Calculated properties

We ran HISS on the (11-20) surface of Hf2N2Se (P63/mmc) (3.6 Å film) and found that its ionization potential is 6.70 eV.
We ran DFT-r2SCAN on Pb substituting for Ni in NiWO4 (P2/c) (1 in 4) (remark: not the ground state) and found that its energy of substitution is 1.29 eV.
When a neutral native vanadium interstitial in PtV2Se6 (C2/m) (27-atom cell, chemical potentials of the pure elements) is calculated with vdW-DF-cx (remark: doubtful: it includes the strain energy of another functional's geometry), the energy of formation is -0.30 eV.
We ran WC on NbCuSn (Pnma) and found that its D(E) averaged from about 0.4 eV below to about 0.4 eV above EF is 0.339 states/eV per atom.
When MnAg4Au4Cu2 (Cm) is calculated with DFT-HSE06, the computed energy gap is 0.00 eV.
We ran r2SCAN+D4 on AsSeCl (P63mc) and found that its average electron effective mass is 0.31 m_0.
When an ultrathin sheet of γ′-gallium selenide (N = 3 layers) is calculated with r2SCAN+D3(BJ), the ionization potential is 5.50 eV. Experiment gives GaSe (phase not stated) an ionisation energy of 5.4 eV.
When SrLaScSnO6 (R3) is calculated with DFT-PBEsol, the average electron effective mass is 0.80 m_0.
When Br_O in rock salt strontium oxide (1 in every 16 substituted) is calculated with DFT-r2SCAN (remark: doubtful: the moment doesn't fit the electron count, so bands are partly filled on this k-mesh), the net spin magnetic moment per cell is 0.774 Bohr magnetons and the maximum site-projected spin moment is 0.022 Bohr magnetons.
We ran DFT-HSE06 on neutral H_i in Tl2HgSiTe4 (I-42m) (32-atom cell, chemical potentials of the pure elements) (remark: doubtful: it includes the strain energy of another functional's geometry) and found that its energy of formation is 0.98 eV.
We ran DFT (LDA) on the (10-10) surface of Bi2AsTe (R-3m) (3.9 Å film) (remark: doubtful) and found that its D(E) averaged from about 0.2 eV below to about 0.2 eV above EF is 0.519 states/eV per atom.
We ran PET-OMat-S (machine-learned potential) on BaCa3Zn4Sn4 (C2/m) (remark: doubtful: the cell and its end members may not have kept one structure) and found that its mixing energy relative to BaZnSn and CaZnSn in the P63/mmc structure is 11.46 meV per atom.